Simulation summary

* a-In–Ga–Zn–O with cation ratio In:Ga:Zn = 1:4:1, In atom (neighbours O at 2.01, 2.08, 2.10, 2.10 and 2.24 Å; nearest metal Ga at 3.00 Å; 3.69 Å from the defect) at an O vacancy (charge +1; the missing O was bonded to 2 Ga; nearest metals Ga at 1.9 Å, Ga at 2.4 Å, Zn at 2.7 Å, Ga at 2.9 Å and Zn at 3.0 Å): LAK on r²SCAN geometries (remark: not checked against measurements; a learned potential made the glass; the isotropic part lacks core polarization; this form is never the stable one in HSE06) isotropic part of the ¹¹⁵In hyperfine tensor 49.3 MHz, weakest principal hyperfine coupling to the indium-115 nucleus 48.2 MHz, principal ¹¹⁵In hyperfine coupling constant of intermediate magnitude 49.1 MHz, A_max(¹¹⁵In) (hyperfine principal value of largest magnitude) 50.5 MHz
* a-In–Ga–Zn–O with cation ratio In:Ga:Zn = 1:3:2, In atom (neighbours O at 2.03, 2.16, 2.28 and 2.40 Å; nearest metal Ga at 3.04 Å; 1.73 Å from the defect) with the most spin in its sphere at an O vacancy holding one H (charge 0; as H on metal; the missing O was bonded to 2 In and 1 Ga; nearest metals In at 1.7 Å, In at 2.0 Å, Ga at 2.2 Å, Zn at 3.4 Å and Zn at 3.5 Å): r2SCAN meta-GGA (remark: not checked against measurements; a learned potential made the glass; this method's Ga and In couplings were 30 to 70% too small in two measured radicals; the isotropic part lacks core polarization; this form is never the stable one in HSE06) isotropic part of the ¹¹⁵In hyperfine tensor 4654 MHz, weakest principal hyperfine coupling to the indium-115 nucleus 4563 MHz, principal ¹¹⁵In hyperfine coupling constant of intermediate magnitude 4567 MHz, A_max(¹¹⁵In) (hyperfine principal value of largest magnitude) 4833 MHz
* a-In–Ga–Zn–O with cation ratio In:Ga:Zn = 3:1:2, In atom (neighbours O at 2.13, 2.17, 2.20, 2.20, 2.26 and 2.27 Å; nearest metal Zn at 3.18 Å; 4.9 Å from the defect) at an O vacancy holding one H (charge 0; as H on metal; the missing O was bonded to 3 In; nearest metals In at 2.0 Å, In at 2.2 Å, In at 2.4 Å, Zn at 3.4 Å and Zn at 3.5 Å): LAK on r²SCAN geometries (remark: not checked against measurements; a learned potential made the glass; it may ionize in a larger cell; the isotropic part lacks core polarization; this form is never the stable one in HSE06) isotropic part of the ¹¹⁵In hyperfine tensor 59.5 MHz, weakest principal hyperfine coupling to the indium-115 nucleus 58.6 MHz, principal ¹¹⁵In hyperfine coupling constant of intermediate magnitude 58.7 MHz, A_max(¹¹⁵In) (hyperfine principal value of largest magnitude) 61.3 MHz
* non-crystalline InGaZnO4 formed by cooling at 3 kelvin per picosecond, In atom (neighbours O at 2.11, 2.14, 2.14, 2.20 and 2.22 Å; nearest metal Zn at 2.99 Å; 5.42 Å from the defect) at an O vacancy (charge +1; the missing O was bonded to 1 In, 1 Ga and 2 Zn; nearest metals Zn at 1.9 Å, Ga at 2.0 Å, In at 2.5 Å, Zn at 2.9 Å and Ga at 3.7 Å): r2SCAN meta-GGA (remark: not checked against measurements; a learned potential made the glass; this method's Ga and In couplings were 30 to 70% too small in two measured radicals; the isotropic part lacks core polarization; this form is never the stable one in HSE06) isotropic part of the ¹¹⁵In hyperfine tensor 101 MHz, weakest principal hyperfine coupling to the indium-115 nucleus 99.0 MHz, principal ¹¹⁵In hyperfine coupling constant of intermediate magnitude 99.0 MHz, A_max(¹¹⁵In) (hyperfine principal value of largest magnitude) 105 MHz
* a-In–Ga–Zn–O with cation ratio In:Ga:Zn = 5:1:6, In atom (neighbours O at 2.11, 2.16, 2.18, 2.23, 2.31 and 2.36 Å; nearest metal Zn at 2.95 Å; 4.38 Å from the defect) at an O vacancy (charge +1; the missing O was bonded to 1 In, 1 Ga and 1 Zn; nearest metals Ga at 1.8 Å, Zn at 2.1 Å, In at 2.4 Å, Zn at 3.3 Å and Zn at 3.8 Å): r2SCAN meta-GGA (remark: not checked against measurements; a learned potential made the glass; it may ionize in a larger cell; this method's Ga and In couplings were 30 to 70% too small in two measured radicals; the isotropic part lacks core polarization; this form is never the stable one in HSE06) isotropic part of the ¹¹⁵In hyperfine tensor 65.1 MHz, weakest principal hyperfine coupling to the indium-115 nucleus 64.2 MHz, principal ¹¹⁵In hyperfine coupling constant of intermediate magnitude 64.4 MHz, A_max(¹¹⁵In) (hyperfine principal value of largest magnitude) 66.8 MHz
* a-In–Ga–Zn–O with cation ratio In:Ga:Zn = 5:1:3, In atom (neighbours O at 2.14, 2.18, 2.27, 2.28, 2.31 and 2.33 Å; nearest metal In at 3.15 Å; 4.12 Å from the defect) at an O vacancy (charge +1; the missing O was bonded to 4 In; nearest metals In at 2.0 Å, In at 2.0 Å, In at 2.3 Å, In at 3.6 Å and In at 3.7 Å): LAK on r²SCAN geometries (remark: not checked against measurements; a learned potential made the glass; it may ionize in a larger cell; the isotropic part lacks core polarization; this form is never the stable one in HSE06) isotropic part of the ¹¹⁵In hyperfine tensor 89.0 MHz, weakest principal hyperfine coupling to the indium-115 nucleus 88.0 MHz, principal ¹¹⁵In hyperfine coupling constant of intermediate magnitude 89.0 MHz, A_max(¹¹⁵In) (hyperfine principal value of largest magnitude) 90.0 MHz
* a-In–Ga–Zn–O with cation ratio In:Ga:Zn = 2:1:2, In atom (neighbours O at 2.11, 2.13, 2.13, 2.28, 2.32 and 2.38 Å; nearest metal Ga at 3.06 Å; 5.18 Å from the defect) at an O vacancy (charge +1; the missing O was bonded to 1 In, 1 Ga and 1 Zn; nearest metals Ga at 1.8 Å, Zn at 1.9 Å, In at 2.4 Å, Zn at 3.3 Å and Zn at 3.4 Å): HSE06 on r²SCAN geometries (remark: not checked against measurements; a learned potential made the glass; this method's Ga and In couplings were 30 to 70% too small in two measured radicals; the isotropic part lacks core polarization; this form is never the stable one in HSE06) isotropic part of the ¹¹⁵In hyperfine tensor 29.8 MHz, weakest principal hyperfine coupling to the indium-115 nucleus 28.9 MHz, principal ¹¹⁵In hyperfine coupling constant of intermediate magnitude 29.0 MHz, A_max(¹¹⁵In) (hyperfine principal value of largest magnitude) 31.5 MHz
* a-In–Ga–Zn–O with cation ratio In:Ga:Zn = 1:2:1, In atom (neighbours O at 2.03, 2.10, 2.13, 2.23 and 2.31 Å; nearest metal Ga at 2.86 Å; 4.9 Å from the defect) at an O vacancy holding one H (charge 0; as H on metal; the missing O was bonded to 1 In and 2 Ga; nearest metals Ga at 1.9 Å, In at 2.1 Å, Ga at 2.6 Å, Zn at 2.7 Å and In at 3.3 Å): r2SCAN meta-GGA (remark: not checked against measurements; a learned potential made the glass; this method's Ga and In couplings were 30 to 70% too small in two measured radicals; the isotropic part lacks core polarization; this form is never the stable one in HSE06) isotropic part of the ¹¹⁵In hyperfine tensor 79.9 MHz, weakest principal hyperfine coupling to the indium-115 nucleus 76.0 MHz, principal ¹¹⁵In hyperfine coupling constant of intermediate magnitude 76.9 MHz, A_max(¹¹⁵In) (hyperfine principal value of largest magnitude) 86.7 MHz
* amorphous In-Ga oxide (In:Ga = 1:2), In atom (neighbours O at 2.05, 2.11, 2.13, 2.13, 2.16 and 2.39 Å; nearest metal Ga at 3.10 Å; 4.7 Å from the defect) at an O vacancy holding one H (charge 0; as H on metal; the missing O was bonded to 2 In and 1 Ga; nearest metals Ga at 1.8 Å, In at 2.2 Å, In at 2.3 Å, Ga at 3.0 Å and Ga at 3.4 Å): r2SCAN meta-GGA (remark: not checked against measurements; a learned potential made the glass; this method's Ga and In couplings were 30 to 70% too small in two measured radicals; the isotropic part lacks core polarization; this form is never the stable one in HSE06) isotropic part of the ¹¹⁵In hyperfine tensor 61.6 MHz, weakest principal hyperfine coupling to the indium-115 nucleus 59.1 MHz, principal ¹¹⁵In hyperfine coupling constant of intermediate magnitude 59.4 MHz, A_max(¹¹⁵In) (hyperfine principal value of largest magnitude) 66.2 MHz
* a-In–Ga–Zn–O with cation ratio In:Ga:Zn = 2:3:1, In atom (neighbours O at 2.09, 2.11, 2.13, 2.21 and 2.32 Å; nearest metal In at 2.99 Å; 1.93 Å from the defect) at an O vacancy holding one H (charge 0; as H on metal; the missing O was bonded to 2 In, 1 Ga and 1 Zn; nearest metals In at 1.9 Å, In at 2.0 Å, In at 2.6 Å, In at 2.8 Å and Ga at 3.4 Å): LAK on r²SCAN geometries (remark: not checked against measurements; a learned potential made the glass; the isotropic part lacks core polarization; this form is never the stable one in HSE06) isotropic part of the ¹¹⁵In hyperfine tensor 768 MHz, weakest principal hyperfine coupling to the indium-115 nucleus 718 MHz, principal ¹¹⁵In hyperfine coupling constant of intermediate magnitude 719 MHz, A_max(¹¹⁵In) (hyperfine principal value of largest magnitude) 866 MHz
* amorphous In-Zn oxide (In:Zn = 1:2), In atom (neighbours O at 2.05, 2.07, 2.08 and 2.30 Å; nearest metal Zn at 2.86 Å; 2.09 Å from the defect) at an O vacancy (charge +1; the missing O was bonded to 2 In and 1 Zn; nearest metals Zn at 1.7 Å, In at 2.1 Å, In at 2.1 Å, Zn at 2.9 Å and Zn at 3.2 Å): r2SCAN meta-GGA (remark: not checked against measurements; a learned potential made the glass; this method's Ga and In couplings were 30 to 70% too small in two measured radicals; the isotropic part lacks core polarization; this form is never the stable one in HSE06) isotropic part of the ¹¹⁵In hyperfine tensor 664 MHz, weakest principal hyperfine coupling to the indium-115 nucleus 619 MHz, principal ¹¹⁵In hyperfine coupling constant of intermediate magnitude 621 MHz, A_max(¹¹⁵In) (hyperfine principal value of largest magnitude) 754 MHz
* a-In–Ga–Zn–O with cation ratio In:Ga:Zn = 2:1:1, In atom (neighbours O at 2.11, 2.14, 2.17, 2.23, 2.24 and 2.33 Å; nearest metal Ga at 3.21 Å; 4.48 Å from the defect) at an O vacancy (charge +1; the missing O was bonded to 3 In and 1 Ga; nearest metals In at 1.9 Å, Ga at 2.2 Å, In at 2.7 Å, In at 3.4 Å and In at 3.6 Å): HSE06 on r²SCAN geometries (remark: not checked against measurements; a learned potential made the glass; this method's Ga and In couplings were 30 to 70% too small in two measured radicals; the isotropic part lacks core polarization; this form is never the stable one in HSE06) isotropic part of the ¹¹⁵In hyperfine tensor 38.1 MHz, weakest principal hyperfine coupling to the indium-115 nucleus 36.5 MHz, principal ¹¹⁵In hyperfine coupling constant of intermediate magnitude 36.8 MHz, A_max(¹¹⁵In) (hyperfine principal value of largest magnitude) 40.9 MHz
* amorphous InZnO_x (In/Zn = 1/3), In atom (neighbours O at 2.08, 2.12, 2.14, 2.19 and 2.28 Å; nearest metal Zn at 3.06 Å; 5.3 Å from the defect) at an O vacancy (charge +1; the missing O was bonded to 2 In and 2 Zn; nearest metals In at 2.0 Å, Zn at 2.4 Å, In at 2.5 Å, Zn at 2.7 Å and Zn at 2.8 Å): r2SCAN meta-GGA (remark: not checked against measurements; a learned potential made the glass; it may ionize in a larger cell; this method's Ga and In couplings were 30 to 70% too small in two measured radicals; the isotropic part lacks core polarization; this form is never the stable one in HSE06) isotropic part of the ¹¹⁵In hyperfine tensor 153 MHz, weakest principal hyperfine coupling to the indium-115 nucleus 150 MHz, principal ¹¹⁵In hyperfine coupling constant of intermediate magnitude 150 MHz, A_max(¹¹⁵In) (hyperfine principal value of largest magnitude) 158 MHz
* amorphous InZnO_x (In/Zn = 1/5), In atom (neighbours O at 2.04, 2.08, 2.12 and 2.13 Å; nearest metal Zn at 3.07 Å; 2.02 Å from the defect) at an O vacancy (charge +1; the missing O was bonded to 3 In; nearest metals In at 2.0 Å, In at 2.0 Å, In at 2.2 Å, Zn at 3.2 Å and Zn at 3.2 Å): HSE06 on r²SCAN geometries (remark: not checked against measurements; a learned potential made the glass; it may ionize in a larger cell; this method's Ga and In couplings were 30 to 70% too small in two measured radicals; the isotropic part lacks core polarization; this form is never the stable one in HSE06) isotropic part of the ¹¹⁵In hyperfine tensor 208 MHz, weakest principal hyperfine coupling to the indium-115 nucleus 196 MHz, principal ¹¹⁵In hyperfine coupling constant of intermediate magnitude 199 MHz, A_max(¹¹⁵In) (hyperfine principal value of largest magnitude) 230 MHz
* amorphous InZnO_x (In/Zn = 1/1), In atom (neighbours O at 2.09, 2.09, 2.11, 2.23, 2.29 and 2.59 Å; nearest metal Zn at 2.89 Å; 4.53 Å from the defect) at interstitial H (charge 0; as H on metal; nearest metals Zn at 1.8 Å, Zn at 1.8 Å, Zn at 2.9 Å, Zn at 3.1 Å and In at 3.6 Å): r2SCAN meta-GGA (remark: a learned potential made the glass; this method's Ga and In couplings were 30 to 70% too small in two measured radicals; the isotropic part lacks core polarization; this form is never the stable one in HSE06) isotropic part of the ¹¹⁵In hyperfine tensor -26.1 MHz, weakest principal hyperfine coupling to the indium-115 nucleus -24.5 MHz, principal ¹¹⁵In hyperfine coupling constant of intermediate magnitude -26.7 MHz, A_max(¹¹⁵In) (hyperfine principal value of largest magnitude) -27.2 MHz
* a-In–Ga–Zn–O with cation ratio In:Ga:Zn = 4:1:1, In atom (neighbours O at 2.10, 2.12 and 2.17 Å; nearest metal Zn at 2.98 Å; 1.53 Å from the defect) with the most spin in its sphere at an O vacancy (charge +1; the missing O was bonded to 2 In and 1 Ga; nearest metals In at 1.5 Å, Ga at 2.6 Å, In at 2.7 Å, Zn at 3.2 Å and In at 4.7 Å): HSE06 on r²SCAN geometries (remark: not checked against measurements; a learned potential made the glass; this method's Ga and In couplings were 30 to 70% too small in two measured radicals; the isotropic part lacks core polarization; this form is never the stable one in HSE06) isotropic part of the ¹¹⁵In hyperfine tensor 6449 MHz, weakest principal hyperfine coupling to the indium-115 nucleus 6338 MHz, principal ¹¹⁵In hyperfine coupling constant of intermediate magnitude 6340 MHz, A_max(¹¹⁵In) (hyperfine principal value of largest magnitude) 6669 MHz
* amorphous InZnO_x (In/Zn = 2/1), In atom (neighbours O at 2.07, 2.08, 2.11, 2.27 and 2.35 Å; nearest metal In at 2.94 Å; 2.29 Å from the defect) at an O vacancy (charge +1; the missing O was bonded to 4 In; nearest metals In at 2.0 Å, In at 2.3 Å, In at 2.4 Å, In at 2.8 Å and Zn at 3.7 Å): r2SCAN meta-GGA (remark: not checked against measurements; a learned potential made the glass; the structure isn't a minimum in HSE06; it may ionize in a larger cell; this method's Ga and In couplings were 30 to 70% too small in two measured radicals; the isotropic part lacks core polarization; this form is never the stable one in HSE06) isotropic part of the ¹¹⁵In hyperfine tensor 51.4 MHz, weakest principal hyperfine coupling to the indium-115 nucleus 44.0 MHz, principal ¹¹⁵In hyperfine coupling constant of intermediate magnitude 45.3 MHz, A_max(¹¹⁵In) (hyperfine principal value of largest magnitude) 64.9 MHz
* amorphous In-Ga oxide (In:Ga = 1:1), In atom (neighbours O at 2.09, 2.11, 2.11, 2.19 and 2.34 Å; nearest metal In at 3.05 Å; 2.17 Å from the defect) at an O vacancy (charge +1; the missing O was bonded to 2 In and 1 Ga; nearest metals Ga at 2.0 Å, In at 2.1 Å, In at 2.2 Å, Ga at 3.7 Å and In at 3.7 Å): HSE06 on r²SCAN geometries (remark: not checked against measurements; a learned potential made the glass; this method's Ga and In couplings were 30 to 70% too small in two measured radicals; the isotropic part lacks core polarization; this form is never the stable one in HSE06) isotropic part of the ¹¹⁵In hyperfine tensor 549 MHz, weakest principal hyperfine coupling to the indium-115 nucleus 526 MHz, principal ¹¹⁵In hyperfine coupling constant of intermediate magnitude 527 MHz, A_max(¹¹⁵In) (hyperfine principal value of largest magnitude) 593 MHz
* amorphous InGaO_x (In/Ga = 2/1), In atom (neighbours O at 2.15, 2.17, 2.21, 2.30, 2.42, 2.46 and 2.58 Å; nearest metal In at 3.08 Å; 4.04 Å from the defect) at an O vacancy (charge +1; the missing O was bonded to 4 In; nearest metals In at 1.9 Å, In at 2.1 Å, In at 2.3 Å, In at 2.5 Å and Ga at 3.4 Å): HSE06 on r²SCAN geometries (remark: not checked against measurements; a learned potential made the glass; it may ionize in a larger cell; this method's Ga and In couplings were 30 to 70% too small in two measured radicals; the isotropic part lacks core polarization; this form is never the stable one in HSE06) isotropic part of the ¹¹⁵In hyperfine tensor 174 MHz, weakest principal hyperfine coupling to the indium-115 nucleus 173 MHz, principal ¹¹⁵In hyperfine coupling constant of intermediate magnitude 174 MHz, A_max(¹¹⁵In) (hyperfine principal value of largest magnitude) 175 MHz